First-principles data

crystal & symmetry & functional & result \\
\hline
CuSrF$_5$ & C2/c & r²SCAN & largest atomic moment 1.19 μB; magnetisation 0.00 T; lead of parallel spins over the best other order -110 meV per magnetic atom \\
Cu3Be2B2S7 & C2 & GGA-PBE & largest atomic moment 0.11 μB; magnetisation 0.04 T; size of the spin polarisation at Fermi level 17 %; lead of parallel spins over the best other order 1 meV per magnetic atom \\